| Crystal | Symmetry | System | Method | Result |
|---|---|---|---|---|
| L12 TiPd3 | - | Ti-site Mn (Mn_Ti), substituted fraction x = 1/8 | MS-PBEl | density of electronic states g(E) within roughly 0.4 eV on either side of the Fermi level 0.354 states/eV per atom; spin polarization ratio near the Fermi energy 2.09 %; total spin moment m_s of the cell 4.62 μ_B; largest on-site spin moment 4.223 μ_B |
| Sc3C2 | P-3m1, trigonal | neutral vacant Sc site (Va_Sc) (3-fold site), cell size N_atoms = 35 | r2SCAN+D3(BJ) | density of electronic states g(E) within roughly 0.4 eV on either side of the Fermi level 0.420 states/eV per atom |